Calculated properties

Crystal	Symmetry	System	Functional	Remark	Result
unsupported (101) nanosheet comprising 5 cationic layers of t-Hf0.5Zr0.5O2 (P42/nmc)	-	indexed on a 3.6 × 3.6 × 5.2 Å cell, Hf and Zr in alternate planes, with 1 NH3 taken up on each face per 45 Å² cell	r2SCAN+rVV10	not checked against measurements; it may have no barrier to the lower form; only metastable	surface stress σs parallel to the 7.16 Å side of the cell (+ tensile, − compressive) 3.19 N/m; surface stress component perpendicular to the 7.16 Å axis (positive in tension) 2.66 N/m; magnitude of the shear component of the surface stress along the 7.16 Å axis 1.85 N/m
aqueous conversion of [Cu(C3H2O4)(OH)(H2O)2]⁻ (square pyramidal, doublet, ligand bound by 2 carboxyl O) to [Cu(C3H2O4)(OH)(H2O)]⁻ (square planar, doublet, ligand bound by 2 carboxyl O)	-	balanced by liquid water; ligand, in any protonation state: malonate	PBE0-D3(BJ)/SMD//B3LYP-D4 with no outer waters	not checked against measurements	Gibbs energy change under standard-state conditions at 25 °C -4.7 kJ/mol
m-zirconia	-	vacancy–F complex (V_O–F_O), charge 0, spin 1/2, on the O site with 4 Zr at a mean 2.21 Å and the O site with 3 Zr at a mean 2.09 Å, about C1 symmetry, nucleus: Zr with 6 O at 2.09 to 2.26 Å, 3.34 Å from the atom with the most spin	r2SCAN on HSE06 geometries	-	atomic spin population (Voronoi partitioning) 0.129 electrons
the aqueous cleavage of the Si-C bond of Si(OSiH3)3-CH3 (a cluster model of a low-k organosilicate) by NH2O⁻	-	3 further explicit waters, etchant at 1 mol/L, associative path	LC-ωPBE-D3(BJ)/SMD//B3LYP-D4	this method missed its lab check; the change with temperature is unreliable; B3LYP-D4 and ωB97M-V disagree, so the saddle may be misplaced	common logarithm of the transition-state theory (TST) rate per bond per second in 1 molar etchant at 80 °C -8.2
YRh3B2	P6/mmm	r2SCAN structure	HSE	-	specific Sharvin conductance, (0001) plane 0.982 ×10¹⁵ S/m²; specific Sharvin conductance, (10-10) plane 0.330 ×10¹⁵ S/m²; specific Sharvin conductance, (11-20) plane 0.335 ×10¹⁵ S/m²; specific Sharvin conductance, (10-11) plane 0.840 ×10¹⁵ S/m²
bare Ag(111) surface	-	ordered monolayer of the thiol C11H24S (R-SH → RS* + ½ H2, R = undecyl), 4.63 molecules per nm², 1 per cell	rev-vdW-DF2	not checked against measurements	substrate work function before coating 4.77 eV
In-Zn-O in the amorphous phase (In:Zn at. ratio 1:1)	-	Zn atom (bonded to 4 O; 2.90 Å from the defect) at interstitial H (charge +1; as a hydroxyl; nearest metals Zn at 2.5 Å, In at 2.6 Å, In at 2.6 Å, Zn at 2.6 Å and Zn at 2.9 Å)	HSE06 on r2SCAN geometries	such values missed their lab check; a learned potential made the glass; includes a lasting rearrangement of the glass	C_Q (e²qQ/h) of ⁶⁷Zn -24.7 MHz
Ge(100)-2×1 with the dangling bond of every dimer atom saturated by one H	-	etch step (*Ge)GeF3 + HF(g) + HF(g) → *GeH + GeF4(g) + HF(g) (HF breaking the last Ge-Ge back bond, with a second HF as the proton's relay; once the site has reacted with 2 HF), 1.28 nm² cell	RPBE//r2SCAN+rVV10	r2SCAN+rVV10 missed its lab check on barriers; a barrierless path may exist; other bonds change too; the products lie above the transition state; the saddle covers only part of the step	reaction barrier measured from the adsorbed initial state 1.88 eV; barrier height relative to the separated reactants 1.67 eV
low-cristobalite SiO2(101) (single-silanol coverage: 4.9 nm⁻²)	-	band of the skeletal bend at C bonded to three C and N (mixed with the skeletal bend at Mo bonded to three N and O; rock of CH3 bonded to C; the 2nd highest in wavenumber of 3 such; one mode per cell) at the reacting site after the step O-H* + Mo(NtBu)2(NMe2)2 → O-Mo(NtBu)2(NMe2)* + HNMe2, 1.6 nm² cell	GGA-PBEsol	not checked against measurements; the product may have lower forms	IR band intensity per simulation cell (electric field along the surface normal) 1.0 km/mol
complex between the products InF2I and HF of the gas-phase InF3 + HI protolysis	-	singlet	ωB97X-D3(BJ)	-	separation of the hydrogen and fluorine atoms between which the reaction forms a bond 0.99 angstrom; H–F Mayer BO (bond made in the reaction) 0.79
the reaction CO* → C* + O* on Ru(10-15)	-	-	harmonic transition-state theory on RPBE//rev-vdW-DF2	-	lg(k_fwd/s⁻¹) at 200 °C 3.1; lg(k_fwd/s⁻¹) at 300 °C 4.8; lg(k_fwd/s⁻¹) at 400 °C 6.0; lg(k_rev/s⁻¹) at 300 °C, site-normalised, unit coverages 1.5; log10 of the reaction probability per incident gas molecule at 300 °C -0.2
hydroxylated tetragonal SrTiO3(001), SrO-ended, with 3.3 OH that bridge two Sr and 3.3 lattice OH per nm²	-	band of the O-H stretch of hydrogen-bonded OH bonded to two Sr and Ti (4 modes per cell), 1.2 nm² cell	rev-vdW-DF2	the real surface's full reconstruction is left out	average length of the bonds undergoing the stretching vibration 1.024 angstrom